[harmonic transition-state theory on RPBE//rev-vdW-DF2] MoO₂(acac)2* → MoO(acac)2* + O* on Mo(110) with 4.6 H/nm² preadsorbed, 1.75 nm² cell, acac: acetylacetonate (remark: an adsorbed state may be short-lived; may be too fast, as any rise to the separated fragments isn't counted): log10 k_fwd (s⁻¹) at 200 °C = 10.2, log10 k_fwd (s⁻¹) at 300 °C = 10.7, log10 k_fwd (s⁻¹) at 400 °C = 11.0
[harmonic transition-state theory on optB88-vdW//rev-vdW-DF2] cyclo[CCCHCHCHCH](ads) + O(ads) → cyclo[CCCCHCHCH](ads) + OH(ads) on Rh(100) (remark: the same calculation in rev-vdW-DF2 missed its lab check on barriers): log10 of the forward rate constant in site⁻¹ s⁻¹ at 200 °C and unit coverages = 0.6, log10 of the forward rate constant in site⁻¹ s⁻¹ at 300 °C and unit coverages = 2.7, log10 of the forward rate constant in site⁻¹ s⁻¹ at 400 °C and unit coverages = 4.2, log10(k_rev/s⁻¹) at 300 °C, per site at unit coverages = 12.5
[harmonic transition-state theory on RPBE//rev-vdW-DF2] elementary step (CH₃)₃CNH₂(ad) → CH₃C(CH₂)(CH₃)NH₂(ad) + H(ad) on acac-modified Ir(111) (ligand density 3.1 nm⁻²), 1.61 nm² cell, acac: acetylacetonate (remark: the layer rearranges into a higher form than its reference, and a lower one may exist; the layer has a lower arrangement that the search missed; the search may have missed a lower arrangement of the layer; may be too fast, as any rise to the separated fragments isn't counted; the reactant is unbound in this method, so this means little): log10 k_fwd (s⁻¹) at 200 °C = 6.0, log10 k_fwd (s⁻¹) at 300 °C = 7.2, log10 k_fwd (s⁻¹) at 400 °C = 8.0
[harmonic transition-state theory on optB88-vdW//rev-vdW-DF2] reaction Ru(CH3)Cp(CO)2* → Ru(CH3)Cp(CO)* + CO* on Ru(0001) precovered with 1.9 (Cp) per nm², 1.59 nm² cell (remark: the same calculation in rev-vdW-DF2 missed its lab check on clean surfaces' barriers; may be too fast, as any rise to the separated fragments isn't counted): log10 k_fwd (s⁻¹) at 200 °C = 11.7, log10 k_fwd (s⁻¹) at 300 °C = 12.1, log10 k_fwd (s⁻¹) at 400 °C = 12.3, base-10 logarithm of the reaction probability per incident gas molecule at 300 °C, if not blocked by the layer = 0.0
[harmonic transition-state theory on RPBE//rev-vdW-DF2] Ni(CH₂CHCH₂)₂* → Ni(CH₂CHCH₂)* + CH₂CHCH₂* on the (110) face of NiAl, Al/Ni-terminated, with 2.1 CH₃CH(CH₂)CH₃ nm⁻² preadsorbed, 0.94 nm² cell (remark: may be too fast, as any rise to the separated fragments isn't counted; the reactant is unbound in this method, so this means little): log10 k_fwd (s⁻¹) at 200 °C = 13.0, log10 k_fwd (s⁻¹) at 300 °C = 13.1, log10 k_fwd (s⁻¹) at 400 °C = 13.1
[harmonic transition-state theory on r²SCAN+rVV10//rev-vdW-DF2] the reaction AlH2(Me-amd)* → AlH2* + Me-amd* on Al/Ru-terminated RuAl(110), Me-amd: N,N'-dimethylacetamidinate (remark: the same calculation in rev-vdW-DF2 missed its lab check on barriers; only an estimate, as no saddle converged; the slab's lower magnetic state isn't used; further bonds break past the saddle): log10 k_fwd (s⁻¹) at 200 °C = -6.3, log10 k_fwd (s⁻¹) at 300 °C = -3.5, log10 k_fwd (s⁻¹) at 400 °C = -1.5, log10(k_rev/s⁻¹) at 300 °C, per site at unit coverages = 6.4, common logarithm of the reaction probability per molecule striking the surface from the gas at 300 °C = 0.0
[harmonic transition-state theory on optB88-vdW//rev-vdW-DF2] bond scission in adsorbed CH₂CCHC(CH₂)OH yielding CH₂CCHC(CH₂)O* + H* on the Ni/Si termination of NiSi(010) (Miller indices for b < a < c) (remark: the same calculation in rev-vdW-DF2 missed its lab check on barriers): log10 k_fwd (s⁻¹) at 200 °C = 7.1, log10 k_fwd (s⁻¹) at 300 °C = 8.0, log10 k_fwd (s⁻¹) at 400 °C = 8.7, log10(k_rev/s⁻¹) at 300 °C, per site at unit coverages = 0.8, common logarithm of the reaction probability per molecule striking the surface from the gas at 300 °C = 0.0
[harmonic transition-state theory on rev-vdW-DF2] SiCl₃CH₃(a) → CH₃(a) + SiCl₃(a), CoSi₂(110), Co/Si termination (remark: this method missed its lab check on barriers; a lower path, on which other bonds change too, may exist): log10 k_fwd (s⁻¹) at 200 °C = -5.0, log10 k_fwd (s⁻¹) at 300 °C = -2.1, log10 k_fwd (s⁻¹) at 400 °C = 0.0, log10(k_rev/s⁻¹) at 300 °C, per site at unit coverages = -5.7, common logarithm of the reaction probability per molecule striking the surface from the gas at 300 °C = -14.4
[harmonic transition-state theory on RPBE//rev-vdW-DF2] the reaction Hf(NH2)Br2* → HfBr2* + NH2* on Hf/N-terminated HfN(100): log10 k_fwd (s⁻¹) at 200 °C = 2.6, log10 k_fwd (s⁻¹) at 300 °C = 4.4, log10 k_fwd (s⁻¹) at 400 °C = 5.7, log10(k_rev/s⁻¹) at 300 °C, per site at unit coverages = 9.0
[harmonic transition-state theory on optB88-vdW//rev-vdW-DF2] reaction Cu(P(CH3)3)(Cp)* → Cu(Cp)* + P(CH3)3* on Al-terminated θ-CuAl2(001) precovered with 2.7 CH3CH(CH2)CH3 per nm², 1.83 nm² cell (remark: the same calculation in rev-vdW-DF2 missed its lab check on clean surfaces' barriers; the surface itself rearranges; a bond is so stretched that an adsorbate may be little more than its pieces; the layer rearranges into a higher form than its reference, and a lower one may exist; the search may have missed a lower arrangement of the layer; may be too fast, as any rise to the separated fragments isn't counted): log10 k_fwd (s⁻¹) at 200 °C = 8.8, log10 k_fwd (s⁻¹) at 300 °C = 9.5, log10 k_fwd (s⁻¹) at 400 °C = 10.0